Crystal	Space group	Case	expt.	Method	Result
Cu72InSi23	P-6m2	without spin polarization	-	DFT (r2SCAN)	volumetric mass density 7.87 g/cm3; cohesive energy 4.11 eV/atom; DOS at the Fermi level 0.256 per eV per atom
Cu3GaTe4	I-42m	-	-	r2SCAN+rVV10	volumetric mass density 6.24 g/cm3; formation energy ΔEcp relative to the most competing phases 5 meV atom⁻¹; cohesive energy 3.37 eV/atom; DOS at the Fermi level 0.61 per eV per atom
Sc2GeN	P63/mmc	-	-	r2SCAN+rVV10	volumetric mass density 4.81 g/cm3; formation energy ΔEcp relative to the most competing phases 101 meV atom⁻¹; cohesive energy 5.81 eV/atom; DOS at the Fermi level 0.26 per eV per atom
SrGd2BeO5	Pnma	-	-	DFT (r2SCAN)	volumetric mass density 7.38 g/cm3; formation energy ΔEcp relative to the most competing phases 94 meV atom⁻¹; cohesive energy 6.39 eV/atom
MgCd15Zn16Se32	I-4m2	-	-	HSEsol	volumetric mass density 5.49 g/cm3; formation energy ΔEcp relative to the most competing phases 14 meV atom⁻¹
Y12Bi3VO28	C2/m	without spin polarization	-	r2SCANh	volumetric mass density 6.19 g/cm3
SrAg2SiS4	I222	-	SrAg2SiS4 (tetragonal, I-42m): density 4.379 g/cm³ (X-ray density)	DFT (r2SCAN)	volumetric mass density 4.34 g/cm3; formation energy ΔEcp relative to the most competing phases -15 meV atom⁻¹; cohesive energy 4.02 eV/atom
HfRh3B	Pm-3m	-	-	DFT (PBEsol)	volumetric mass density 12.19 g/cm3; formation energy ΔEcp relative to the most competing phases 48 meV atom⁻¹; DOS at the Fermi level 0.02 per eV per atom
SrBiO2(NO3)	Cmcm	-	-	DFT (r2SCAN)	volumetric mass density 5.30 g/cm3; formation energy ΔEcp relative to the most competing phases 13 meV atom⁻¹; cohesive energy 4.37 eV/atom
Sr2TmGaSe5	Cmc21	-	-	r2SCAN+rVV10	volumetric mass density 5.67 g/cm3; formation energy ΔEcp relative to the most competing phases 6 meV atom⁻¹
InSiTe3	P-31m	-	-	r2SCAN+rVV10	volumetric mass density 5.58 g/cm3; formation energy ΔEcp relative to the most competing phases -40 meV atom⁻¹; cohesive energy 3.29 eV/atom
Li6PbBi	P4/mmm	-	-	r2SCAN+rVV10	volumetric mass density 5.16 g/cm3; formation energy ΔEcp relative to the most competing phases 11 meV atom⁻¹; cohesive energy 2.41 eV/atom; DOS at the Fermi level 0.20 per eV per atom